Calculated properties

At the MACE-MPA-0 (machine-learned potential) level, a (11-20)-oriented AgCo surface in #187 (film thickness 8.0 Å) shows a surface energy γ of 0.74 J m-2. According to PBEsol, a (100)-oriented NiRhAs surface in #129 (film thickness 5.3 Å) has a surface energy γ of 1.75 J m-2. At the PBEsol level, a (010)-oriented wurtzite-derived ZnSiN2 surface (film thickness 15.6 Å) shows a surface energy γ of 2.18 J m-2. At the PBEsol level, a (10-10)-oriented wurtzite ZnO surface (film thickness 8.4 Å) shows a surface energy γ of 1.00 J m-2. According to PET-OMat-S (machine-learned potential), a (0001)-oriented Ag3Au surface in #194 (film thickness 9.6 Å) has a surface energy γ of 0.71 J m-2. According to PBEsol+U, a (110)-oriented half-Heusler NiScSb surface in #216 (film thickness 19.2 Å) (remark: doubtful: it includes the strain energy of another functional's geometry) has a surface energy γ of 1.56 J m-2. According to PBE, the (010) surface of Ta2Mo3 in Fmmm (9.2 Å film) has a surface energy γ of 2.58 J m-2. At the Tersoff (force field) level, a (100)-oriented surface of low cristobalite (SiO2) (film thickness 7.6 Å) shows a surface energy γ of 1.28 J m-2. Experiment gives SiO2 (phase not stated) a mean surface energy of 0.287 J/m². According to PBEsol, a (010)-oriented ZnBe3STeSe2 surface in #8 (film thickness 11.4 Å) (remark: doubtful: it includes the strain energy of another functional's geometry) has a surface energy γ of 0.73 J m-2. According to MACE-MPA-0 (machine-learned potential), the (010) surface of NiAsP in Pca21 (11.1 Å film) has a surface energy γ of 0.62 J m-2. At the MACE-MPA-0 (machine-learned potential) level, a (11-20)-oriented InAuTe2 surface in #156 (film thickness 9.1 Å) shows a surface energy γ of 0.18 J m-2. At the WC level, a (10-10)-oriented wurtzite InSb surface in #186 (film thickness 12.1 Å) (remark: doubtful: it includes the strain energy of another functional's geometry) shows a surface energy γ of 0.35 J m-2.